Crystal  System  Functional  Remark  Impurity segregation energy with respect to the substitutional position in bulk Mo (negative = attractive) [eV]
Al at the Σ11 (332)[1-10] symmetric tilt grain boundary in bcc Mo  substituting for Mo 2.5 Å from the boundary plane, one solute atom per 0.93 nm²  r2SCAN  this method missed its lab check  -0.05